DFT results

| Formula | Case | Method | Remark | Energy of the oxygen vacancy filling reaction with half a molecule of Cl2 (defect charge 0 unfilled and +1 filled, Fermi level at the conduction band minimum, negative if favoured) [eV] | Energy of the oxygen vacancy filling reaction with half a molecule of Cl2 (defect charge +2 unfilled and +1 filled, Fermi level at the conduction band minimum, negative if favoured) [eV] |
|---|---|---|---|---|---|
| single Cl-for-O substitution in an amorphous oxide with cation composition In:Ga:Zn = 5:1:6 | at an O site originally bonded to Zn at 1.94 Å, Zn at 1.97 Å, Zn at 2.03 Å, In at 2.10 Å | HISS | a learned potential made the glass; not checked against measurements; one site in one model | -2.00 | -2.09 |